DFT results

At the r2SCAN+rVV10 level, the reaction O-[C3H9Si]* + Si2Cl6 → O-Si(SiCl3)Cl2* + [C3H9Si]Cl at a full inhibitor layer of (dimethylamino)trimethylsilane (bound by SiMe3(NMe2) + H* → SiC3H9* + C2H7N; 2.8 per nm²), less one molecule per cell, on amorphous SiO2 with 4.1 OH per nm² (1.45 nm² cell) (remark: not checked against measurements; a higher saddle may lie on the way; one patch of a glass that a learned potential made; the slab has a lower form) shows a transition-state energy referenced to the reactants at infinite separation of 1.94 eV and an activation barrier from the adsorbed state of 2.51 eV.